Calculated properties

r2SCAN meta-GGA gives LaNi2Ga in P63/mmc an electronic DOS in a window of about ±0.2 eV centered on the Fermi energy of 0.687 states/eV per atom.

revTPSS predicts that Y8ON in C2 has an electronic DOS in a window of about ±0.2 eV centered on the Fermi energy of 1.346 states/eV per atom.

LDA (VWN) predicts that Ni2Cu in P-3m1 (biaxially strained by +1.5% in the (0001) plane, cell otherwise fixed) has an electronic DOS in a window of about ±0.2 eV centered on the Fermi energy of 1.419 states/eV per atom, a Fermi velocity averaged over the Fermi surface of 2.362 10⁵ m/s, a spin polarisation in the vicinity of the Fermi level of -67.51 % and a maximum local spin moment of 0.457 Bohr magnetons.

optB86b-vdW predicts that CrRhTe in Cmcm (at 4 GPa) has an electronic DOS in a window of about ±0.2 eV centered on the Fermi energy of 0.490 states/eV per atom.

optB86b-vdW predicts that Fe4Al3Ge in P4/mmm (remark: doubtful: the run may have ended in a false, metastable or unconverged electronic or spin state) has an electronic DOS in a window of about ±0.2 eV centered on the Fermi energy of 1.189 states/eV per atom and a maximum local spin moment of 0.005 Bohr magnetons.

vdW-DF2 gives Ag6Cu in C2/m (applied [100]–[010] shear of +5.4%) (remark: doubtful) an electronic DOS in a window of about ±0.2 eV centered on the Fermi energy of 0.251 states/eV per atom.

DFT-LDA gives MnCoAl2 in P4/mmm an electronic DOS in a window of about ±0.2 eV centered on the Fermi energy of 0.686 states/eV per atom, a Fermi velocity averaged over the Fermi surface of 3.131 10⁵ m/s, a spin polarisation in the vicinity of the Fermi level of -57.39 % and a maximum local spin moment of 1.444 Bohr magnetons.

GGA-PBEsol gives Ti2CN in C2/m (-1.5% uniaxial strain parallel to [100]) an electronic DOS in a window of about ±0.2 eV centered on the Fermi energy of 0.309 states/eV per atom, a strain energy per atom of 3.520 meV/atom and a uniaxial tensile stress (negative in compression) of -7.257 GPa.

r2SCAN meta-GGA gives NbCu2 in I4/mmm (on the lattice of MoCu2) an electronic DOS in a window of about ±0.2 eV centered on the Fermi energy of 0.590 states/eV per atom, a Fermi velocity averaged over the Fermi surface of 6.292 10⁵ m/s, a GH of 68.61 GPa, an E_Hill of 186.4 GPa, an elastic constant C11 of 335.9 GPa and an elastic constant C12 of 152.8 GPa.

SCAN+rVV10 gives Ta3Si4Ge2 in C2 an electronic DOS in a window of about ±0.2 eV centered on the Fermi energy of 0.355 states/eV per atom.

GGA-PBEsol predicts that Mg2Y3Ga in P-3m1 has an electronic DOS in a window of about ±0.2 eV centered on the Fermi energy of 0.976 states/eV per atom, a GH of 30.02 GPa, an E_Hill of 75.57 GPa, an elastic constant C11 of 108.3 GPa, an elastic constant C12 of 32.62 GPa and an elastic constant C13 of 17.95 GPa.

r2SCAN meta-GGA predicts that NiAg5 in Cmmm has an electronic DOS in a window of about ±0.2 eV centered on the Fermi energy of 0.343 states/eV per atom.

HISS predicts that Ni2AuZn in P4/mmm (remark: doubtful: the cell isn't fully relaxed) has an electronic DOS in a window of about ±0.2 eV centered on the Fermi energy of 0.247 states/eV per atom, a spin polarisation in the vicinity of the Fermi level of -9.87 % and a maximum local spin moment of 1.000 Bohr magnetons.

HSE06 hybrid DFT predicts that MnPd2In in Fm-3m (biaxially strained by +3% in the (001) plane, cell otherwise fixed) has an electronic DOS in a window of about ±0.2 eV centered on the Fermi energy of 0.339 states/eV per atom, a spin polarisation in the vicinity of the Fermi level of -13.67 % and a maximum local spin moment of 4.545 Bohr magnetons. In the lab, unstrained MnPd2In (cubic, Fm-3m) shows an ordered moment of 4.3 μB (for Mn, 4.2 K).

GGA-PBEsol gives VCuGa2 in P4/mmm an electronic DOS in a window of about ±0.2 eV centered on the Fermi energy of 0.353 states/eV per atom, a Fermi velocity averaged over the Fermi surface of 4.166 10⁵ m/s, a GH of 81.11 GPa, an E_Hill of 206.4 GPa, an elastic constant C11 of 242.8 GPa and an elastic constant C12 of 99.70 GPa.

WC gives Ta5Rh in Cmmm an electronic DOS in a window of about ±0.2 eV centered on the Fermi energy of 0.742 states/eV per atom.

HSE06+D3(BJ) gives SO2 (sulphur dioxide) in P42/mnm an electronic DOS in a window of about ±0.2 eV centered on the Fermi energy of 0.063 states/eV per atom.

LAK gives TaW3 in Immm (-3% (100) biaxial strain) an electronic DOS in a window of about ±0.2 eV centered on the Fermi energy of 0.350 states/eV per atom and a Fermi velocity averaged over the Fermi surface of 7.917 10⁵ m/s.

GGA-PBEsol gives TiCoPtAl in Pmma (ε = +1.5% along [010], all other strain components zero) an electronic DOS in a window of about ±0.2 eV centered on the Fermi energy of 0.697 states/eV per atom, a strain energy per atom of 2.257 meV/atom and a uniaxial tensile stress (negative in compression) of 3.582 GPa.

PBEsol+SOC gives Ru3As in Pm-3n an electronic DOS in a window of about ±0.2 eV centered on the Fermi energy of 1.656 states/eV per atom.

r2SCAN meta-GGA gives In2AlAsSb2 in F222 an electronic DOS in a window of about ±0.2 eV centered on the Fermi energy of 0.386 states/eV per atom.

HSE06 hybrid DFT gives ordered InAs0.5P0.5 in P4/mmm (applied [001]–[110] shear of +1.5%) an electronic DOS in a window of about ±0.2 eV centered on the Fermi energy of 0.428 states/eV per atom.

GGA-PBEsol gives Y4PdAu2Zn in R-3m (+2% uniaxial strain parallel to [11-20]) an electronic DOS in a window of about ±0.2 eV centered on the Fermi energy of 0.610 states/eV per atom, a strain energy per atom of 2.402 meV/atom and a uniaxial tensile stress (negative in compression) of 1.790 GPa.

PBEsol+D3 gives Sb2S2Te in I4/mmm an electronic DOS in a window of about ±0.2 eV centered on the Fermi energy of 0.326 states/eV per atom.